{"compound": "SiHCl3* dissociation to SiHCl2* + Cl* on the (100) face of Ni-terminated δ-Ni2Si, axes chosen so that b < a < c, carrying 13.4 Si per nm²", "system": "periodic surface cell of 1.05 square nanometres", "method": "harmonic transition-state theory on rev-vdW-DF2", "remark": "this method missed its lab check on clean surfaces' barriers", "log₁₀ of the forward rate constant k_f (s⁻¹) at 200 °C": 7.0, "log₁₀ of the forward rate constant k_f (s⁻¹) at 300 °C": 7.9, "log₁₀ of the forward rate constant k_f (s⁻¹) at 400 °C": 8.6, "log10 of the probability of reaction per surface impingement from the gas at 300 °C": -4.2}